With optB86b-vdW, we obtain for orthorhombic Cs3RbBr4F4 (space group Amm2, No. 38) (remark: doubtful: it includes the strain energy of another functional's geometry) a ΔE_mix vs. I4/mmm RbBrF and I4/mmm CsBrF of 5.421 meV per atom.